Simulation summary

compound & system & theory & remark & mean bond length ⟨r⟩ of the stretching bonds [Å] \\
\hline
low-cristobalite SiO₂(101) (single-silanol coverage: 4.9 nm⁻²) & band of the antisymmetric Si-O stretch of O bonded to two Si (one mode per cell) at the reacting site after the step O-H* + SiMe3(OEt) → O-SiMe2(OEt)* + CH4, 1.6 nm² cell & rev-vdW-DF2 & the product may have lower forms & 1.620 \\